Computed values

According to PBEsol on rescaled r2SCAN geometries, decohesion at a (111) layer of lithium atoms substituting for rhodium in Rh (Fm-3m) (Li areal density 4.0 nm⁻², i.e. 1 per 4 in-plane primitive cells, uncharged cell, interlayer spacing 2.19 Å at the cut) (remark: not checked against measurements; may be of another magnetic state) has a change in unrelaxed cleavage energy per Li atom with respect to the pristine crystal of -0.37 eV, a σ_max of the rigid traction–separation curve (estimated at the r²SCAN peak position) of 34.4 GPa and a relative change in cohesive strength vs. the pure crystal (estimated at the r2SCAN peak-stress separation) of -9.1 %.

At the PBEsol on rescaled r2SCAN geometries level, (111) cleavage through a layer of interstitial Li in Si (Fd-3m) (Li areal density 1.95 nm⁻², i.e. 1 per 4 in-plane primitive cells, uncharged cell, interlayer spacing 2.36 Å at the cut) (remark: not checked against measurements) shows a change in unrelaxed cleavage energy per Li atom with respect to the pristine crystal of -1.02 eV, a σ_max of the rigid traction–separation curve (estimated at the r²SCAN peak position) of 17.8 GPa and a relative change in cohesive strength vs. the pure crystal (estimated at the r2SCAN peak-stress separation) of -16.8 %.